Calculated properties

[r²SCAN with independent particles and HSE06's gap, at 589 nm] Rb2TiO3 in Cmcm, gap: HSE06, wavelength: 589, thickness: 500: refractive index at 589 nm (for photon energies below the direct gap) = 1.83, optical birefringence at λ = 589 nm (provided ħω is below the direct bandgap) = 0.064
[r²SCAN with independent particles and G0W0's gap, at 589 nm] NaTa(BO3)2 in R-3, gap: G0W0, wavelength: 589, thickness: 500: refractive index at 589 nm (for photon energies below the direct gap) = 1.77, optical birefringence at λ = 589 nm (provided ħω is below the direct bandgap) = 0.108
[r²SCAN+rVV10 with independent particles and HSE06's gap, at 589 nm] lithium scandate in I4_1/amd, gap: HSE06, wavelength: 589, thickness: 500: refractive index at 589 nm (for photon energies below the direct gap) = 1.94, optical birefringence at λ = 589 nm (provided ħω is below the direct bandgap) = 0.009
[r²SCAN with independent particles and HSE06's gap, at 589 nm] AgSiF5 in I-4, gap: HSE06, wavelength: 589, thickness: 500: refractive index at 589 nm (for photon energies below the direct gap) = 1.46, optical birefringence at λ = 589 nm (provided ħω is below the direct bandgap) = 0.021
[PBEsol with independent particles and HSE06's gap, at 589 nm] K4MgMoN4 in I222, gap: HSE06, wavelength: 589, thickness: 500: refractive index at 589 nm (for photon energies below the direct gap) = 2.22, optical birefringence at λ = 589 nm (provided ħω is below the direct bandgap) = 0.263
[r²SCAN with independent particles and r²SCAN's gap, at 589 nm] rock-salt cesium fluoride in Fm-3m, gap: own, wavelength: 589, thickness: 500: refractive index at 589 nm (for photon energies below the direct gap) = 1.57, optical birefringence at λ = 589 nm (provided ħω is below the direct bandgap) = 0.000
[r²SCAN with independent particles and r²SCAN's gap, at 589 nm] Li2MgGeS4 in I-4, gap: own, wavelength: 589, thickness: 500: refractive index at 589 nm (for photon energies below the direct gap) = 2.23, optical birefringence at λ = 589 nm (provided ħω is below the direct bandgap) = 0.026
[r²SCAN+rVV10 with independent particles and HSE06's gap, at 589 nm] Rb2TeI2Cl4 in P-1, gap: HSE06, wavelength: 589, thickness: 500: refractive index at 589 nm (for photon energies below the direct gap) = 2.44, optical birefringence at λ = 589 nm (provided ħω is below the direct bandgap) = 0.842
[r²SCAN+rVV10 with independent particles and HSE06's gap, at 589 nm] CrCl2 in P42/mnm, gap: HSE06, wavelength: 589, thickness: 500: refractive index at 589 nm (for photon energies below the direct gap) = 1.97, optical birefringence at λ = 589 nm (provided ħω is below the direct bandgap) = 0.014
[r²SCAN with independent particles and HSE06's gap, at 589 nm] K3Si3B2O10Cl in P1, gap: HSE06, wavelength: 589, thickness: 500: refractive index at 589 nm (for photon energies below the direct gap) = 1.59, optical birefringence at λ = 589 nm (provided ħω is below the direct bandgap) = 0.014
[r²SCAN with independent particles and HSE06's gap, at 589 nm] cubic BAs in F-43m, gap: HSE06, wavelength: 589, thickness: 500: refractive index at 589 nm (for photon energies below the direct gap) = 3.06, optical birefringence at λ = 589 nm (provided ħω is below the direct bandgap) = 0.000
[r²SCAN with independent particles and HSE06's gap, at 589 nm] nordenskiöldine (CaSn(BO3)2), gap: HSE06, wavelength: 589, thickness: 500: refractive index at 589 nm (for photon energies below the direct gap) = 1.74, optical birefringence at λ = 589 nm (provided ħω is below the direct bandgap) = 0.078